With GGA-PBEsol, we obtain for the TiRbSe2 (001) surface (#15) (5.5-Å-thick slab) a net magnetic moment of 0.25 μB/atom.
With HISS, we obtain for the (100) surface of Nb8Co (I4/mmm) (4.8 Å film) a net magnetic moment of 0.28 μB/atom.
Calculations on a (001) film of ZrMnGe (about 14 Å thick (on the ordered crystal's own axes)) with HSE yield a net magnetic moment of 0.92 μB/atom.
Calculations on MnP-type FeAs (Pnma) with LDA (remark: not the ground state) yield a net magnetic moment of 0.25 μB/atom.
Calculations on CrNaRb2F6 (#225) with LDA yield a net magnetic moment of 0.30 μB/atom.
With r²SCAN, we obtain for the (110) surface of VNiGa2 (P4/mmm) (5.7 Å film) (remark: doubtful) a net magnetic moment of 0.24 μB/atom.
Calculations on the NiPd2 (100) surface (#139) (4.1-Å-thick slab) with HSEsol yield a net magnetic moment of 0.60 μB/atom.
Calculations on molybdenum(IV) bromide (MoBr4) (#12) with rVV10 yield a net magnetic moment of 0.20 μB/atom.
Calculations on Co4Pt2Cu (R-3m) with r²SCAN yield a net magnetic moment of 1.15 μB/atom.
Calculations on the (110) surface of Ti3CrRu4 (P4/mmm) (4.3 Å film) with GGA-PBEsol yield a net magnetic moment of 0.14 μB/atom.
Calculations on the δ-manganese(II) orthogermanate (010) surface (9.3-Å-thick slab) with GGA-PBEsol (remark: not the ground state) yield a net magnetic moment of 1.41 μB/atom.
Calculations on the rhombohedral divanadium trioxide (10-11) surface (7.9-Å-thick slab) with vdW-DF-cx (remark: doubtful) yield a net magnetic moment of 0.36 μB/atom.
Calculations on PtV2Mn3C2 (#8) with AM05 (remark: doubtful) yield a net magnetic moment of 0.50 μB/atom.
Calculations on the CuNiCo2 (11-20) surface (#156) (4.9-Å-thick slab) with GGA-PBEsol yield a net magnetic moment of 1.04 μB/atom.
Calculations on the (010) surface of Co2Pt2Cu (Imm2) (3.6 Å film) with r²SCAN yield a net magnetic moment of 0.98 μB/atom.
With HSE, we obtain for the CuNi3Co6 (110) surface (#38) (7.6-Å-thick slab) a net magnetic moment of 1.48 μB/atom.
With GGA-PBEsol, we obtain for IrBa3O6 (#12) a net magnetic moment of 0.29 μB/atom.
With LDA, we obtain for the (11-20) surface of Co3PtPd (R3m) (7.9 Å film) a net magnetic moment of 1.22 μB/atom.
Calculations on a (111) film of Y2FeGa6 (about 15 Å thick (on the ordered crystal's own axes), with In for the outermost Ga) with r²SCAN yield a net magnetic moment of 0.26 μB/atom.
With GGA-PBEsol, we obtain for the (110) surface of Ru4FeIr4 (I4/mmm) (11.3 Å film) a net magnetic moment of 0.21 μB/atom.
Calculations on a (101)-oriented slab of IrNb (approximately 9 Å thick, with Mn on the outermost Nb sites) with vdW-DF2 yield a net magnetic moment of 0.82 μB/atom.
With LDA, we obtain for the Mn2PbO6 (11-20) surface (#162) (9.8-Å-thick slab) (remark: not the ground state) a net magnetic moment of 0.40 μB/atom.
Calculations on Mn6GeSi (#200) with GGA-PBEsol yield a net magnetic moment of 0.46 μB/atom.
Calculations on the (100) surface of Sc2Mn2Ga2C (C2/m) (4.3 Å film) with r²SCAN yield a net magnetic moment of 1.09 μB/atom.